Simulation summary

* ordered MoS1.25Te0.75 in P3m1, #156, P replacing S (site 1 of 5), 1/20 substitution: MACE-MPA-0+D3(BJ) (machine-learned potential) energy of substitution 1.52 eV
* MgCdZn6O8 in Cm: SevenNet-0 (machine-learned potential) G_H 36.42 GPa, aggregate Young's modulus Y (VRH) 99.59 GPa, Γ-point frequency of the computational cell's topmost phonon branch 520.6 cm^-1, enthalpy of mixing ΔH_mix from the Cm end members CdZn3O4 and MgZn3O4 3.583 meV per atom, ν_VRH 0.367, aggregate compressional wave velocity V_P 5.730 km s⁻¹
* CdI2-type hafnium diselenide, atomically thin sheet, 2-layer-thick film: r2SCAN+rVV10 electron affinity χ 5.00 eV
* Tl3AsSe2S in Cm, #8: PET-OMAD-S (machine-learned potential) G_H 6.50 GPa, aggregate Young's modulus Y (VRH) 17.81 GPa, Γ-point frequency of the computational cell's topmost phonon branch 330.1 cm^-1, enthalpy of mixing ΔH_mix from the R3m end members Tl3AsSe3 and Tl3AsS3 1.752 meV per atom, ν_VRH 0.370, aggregate compressional wave velocity V_P 2.023 km s⁻¹